DFT results

PBEsol+U predicts that BaSrZrTiO6 (F-43m, cubic) (remark: doubtful: it includes the strain energy of another functional's geometry) has an energy of mixing from Ba2ZrTiO6 and Sr2ZrTiO6 in the Fm-3m structure of 3.570 meV/atom.